First-principles data

Fe₄Pd₅Pt (space group P4/mmm) by DFT-r2SCAN => mean atoms-in-molecules (AIM) charge on Fe 0.60 e, mean atoms-in-molecules (AIM) charge on Pd -0.44 e, mean atoms-in-molecules (AIM) charge on Pt -0.21 e